Calculated properties

[DFT-PBEsol] GaPt2Mg4Ge in P-6m2 (remark: without LO-TO splitting): top zone-centre optical mode = 329 1/cm
[DFT-PBEsol] GaAl3N4 in C2/m (remark: without LO-TO splitting): top zone-centre optical mode = 717 1/cm
[BEEF-vdW] SnPtZr in F-43m, uniaxial strain ε = -1.5% along [001] (remark: without LO-TO splitting): top zone-centre optical mode = 188 1/cm
[DFT-PBEsol] ZnCuNiSr in R3m (remark: without LO-TO splitting): top zone-centre optical mode = 249 1/cm
[Stillinger-Weber (force field)] Hg3Cd3Se5Te in P3m1, under biaxial strain of -1.5% in the (10-10) plane, other dimensions fixed (remark: without LO-TO splitting): top zone-centre optical mode = 258 1/cm
[DFT-r2SCAN] Ti2NiAu in P4mm, -2.4% biaxial strain in the (100) plane (remark: without LO-TO splitting): top zone-centre optical mode = 308 1/cm
[MACE-MPA-0 (machine-learned potential)] ZnCu2Cd3O6 in C2 (remark: without LO-TO splitting): top zone-centre optical mode = 541 1/cm
[DFT-HSE06] Nb2SrBa3O9 in P-3m1 (remark: without LO-TO splitting): top zone-centre optical mode = 846 1/cm